At the TM level, Zn5NiSe8 (F-43m) shows a N(E) within ~0.4 eV of EF of 0.722 states/eV per atom.

At the r2SCAN+SOC level, the (0001) surface of Mg4Au2Sn (R-3m) (7.7 Å film) shows a computed band gap Eg of 0.00 eV.

At the r²SCAN level, Ti2Te3 (C2/m) shows a lattice parameter a of 14.46 Å, a unit cell dimension b of 3.954 Å, a lattice parameter c of 10.47 Å, a density of 6.244 g/cm³, an avg. NN distance rNN of 2.749 Å and a β (conventional cell) of 121.8 °.

According to r2SCAN+D3(BJ), a two-dimensional crystal of Ac2SiBr2 (P-3m1) (1-layer-thick film) has an avg. NN distance rNN of 3.193 Å, a thickness between the outermost atoms of 7.130 Å and a lattice parameter a of 4.596 Å.

According to r2SCAN+D3(BJ), Ta2W4PS9Se2 (P1) (middle pair) has a lattice parameter a of 9.125 Å, a unit cell dimension b of 9.107 Å, a lattice parameter c of 10.19 Å and a minimum P–P separation of 4.578 Å.

According to GGA-PBEsol, the (10-10) surface of Sr2Mg6Zn3 (P-62m) (14.7 Å film) has a work function Φ of 3.30 eV.

According to LDA, SrNi2Zn3 (P6/mmm) has a N(E) within ~0.4 eV of EF of 0.508 states/eV per atom.

According to GGA-PBEsol, a neutral Cu vacancy in MgSc4PtCu2 (R-3m) (32-atom cell, from the pure elements) has a defect formation energy of 1.30 eV.

At the r²SCAN level, Mg2ScSn (P4/mmm) shows a lattice parameter a of 4.357 Å and a lattice parameter c of 4.560 Å.

At the PET-OMat-S (machine-learned potential) level, ordered Hf2Mo0.25W0.75Pb (I4/mmm) (remark: doubtful: it relaxed to a cell whose proportions differ from the given one's by over 8%) shows a modulus of rigidity (Hill average) of 34.91 GPa, an aggregate Young's modulus Y (VRH) of 92.76 GPa, a maximum zone-centre phonon frequency ω_max of the modelled cell of 183.4 cm⁻¹, a mixing energy relative to Hf2MoPb and Hf2WPb in the P4/mmm structure of 1.019 meV per atom, a Poisson's ratio νH in the Hill approximation of 0.329 and an aggregate compressional wave velocity VP of 3.098 km s⁻¹.

According to GGA-PBEsol, a substitutional platinum impurity at the titanium site (Pt_Ti) (8-fold site) in Ti5Ge3 (P63/mcm) (1/20 substitution) has a N(E) within ~0.4 eV of EF of 0.789 states/eV per atom.

At the PET-OMat-S (machine-learned potential) level, a substitutional iron impurity at the beryllium site (Fe_Be) (next to 10 Be, 1 Ni and 3 Zn) in Be6NiZn (R-3m) (1/24 substitution) shows an energy of substitution of 0.02 eV.

According to vdW-DF2, a (100) film of TlInSe (about 11 Å thick (on the ordered crystal's own axes), with Cs for the outermost Tl) has a VBM depth below vacuum of 1.88 eV.

According to GGA-PBEsol, MnFeGe(100) (Pnma) (12.8-Å-thick slab) has a N(E) within ~0.2 eV of EF of 0.645 states/eV per atom, a spin polarization near the Fermi level of -29.81 % and a highest spin moment of any atom of 3.327 μ_B.

At the AM05 level, a neutral arsenic vacancy (V_As) in KCaAs (P4/nmm) (24-atom host supercell, chemical potentials taken from the elemental phases) (remark: doubtful: it includes the strain energy of another functional's geometry) shows a defect formation energy of 3.96 eV.

According to GGA-PBEsol, the (0001) surface of Pt3AuSb8 (R-3) (3.8 Å film) has a work function Φ of 4.35 eV.

According to GGA-PBEsol, a two-dimensional crystal of americium oxybromide (remark: doubtful) has a work function Φ of 5.29 eV.

At the SevenNet-l3i5 (machine-learned potential) level, a neutral As vacancy in Sc6SiAs2Se3 (C2/m) (36-atom cell, from the pure elements) shows a defect formation energy of 3.09 eV.

At the HSE level, FeIr3Ag2Rh10 (P4mm) (middle pair) (remark: doubtful) shows a total magnetic moment per cell of 9.103 μ_B.

According to HSE, H substituting for N (site 1 of 2) in Nb3CN2 (P21) (1 in 8) has an energy of substitution of 2.39 eV.

At the GGA-PBEsol level, a substitutional niobium impurity at the tantalum site (Nb_Ta) (site 1 of 2) in HfTa2MoC3 (R3m) (1/8 substitution) shows a N(E) within ~0.4 eV of EF of 0.337 states/eV per atom.

At the HSE level, a substitutional fluorine impurity at the oxygen site (F_O) in double perovskite Ba2LaIrO6 (R-3) (1/18 substitution) shows a N(E) within ~0.4 eV of EF of 0.017 states/eV per atom, a total magnetic moment per cell of 5 μ_B and a highest spin moment of any atom of 1.041 μ_B.

At the r²SCAN level, CdCo2F6(10-10) (P-31m) (9.0-Å-thick slab) shows a highest spin moment of any atom of 2.690 μ_B.

At the SevenNet-0 (machine-learned potential) level, MgYHgTl(110) (F-43m) (15.3-Å-thick slab) shows a surface energy σ of 0.50 J m⁻².

At the r²SCAN level, CaVB4(11-20) (P6/mmm) (9.1-Å-thick slab) shows an avg. NN distance rNN of 1.993 Å, an extent of the slab's atomic coordinates along the surface normal of 8.693 Å and a minimum interatomic distance of 1.675 Å.

According to vdW-DF-C09, TiCoNiZn(100) (I-4m2) (3.8-Å-thick slab) has a N(E) within ~0.2 eV of EF of 0.941 states/eV per atom.

According to GAM, Y2Sb(001) (P4/nmm) (8.4-Å-thick slab) has a N(E) within ~0.2 eV of EF of 1.001 states/eV per atom.

At the EAM (force field) level, Fe8Al3 (R-3m) shows a modulus of rigidity (Hill average) of 71.46 GPa, an aggregate Young's modulus Y (VRH) of 184.0 GPa, an elastic stiffness coefficient c11 of 248.1 GPa, an elastic stiffness coefficient c12 of 98.23 GPa, an elastic stiffness coefficient c13 of 83.85 GPa and an elastic stiffness coefficient c33 of 268.0 GPa.

According to SG4, BaIrGa2(10-10) (P63/mmc) (3.7-Å-thick slab) has a N(E) within ~0.2 eV of EF of 0.744 states/eV per atom.

According to r2SCAN+rVV10, ordered PdSe0.5S1.5 (Pc) has a lattice parameter a of 5.638 Å, a unit cell dimension b of 7.619 Å and a lattice parameter c of 5.545 Å.

At the GGA-PBEsol level, IrSn4(100) (P4/nbm) (9.5-Å-thick slab) shows an avg. NN distance rNN of 2.642 Å, an extent of the slab's atomic coordinates along the surface normal of 8.831 Å and a minimum interatomic distance of 2.589 Å.

At the r²SCAN level, a neutral bismuth-on-arsenic antisite (Bi_As) in Ga4AsBi3 (P-43m) (32-atom host supercell, chemical potentials taken from the elemental phases) shows a defect formation energy of 0.50 eV.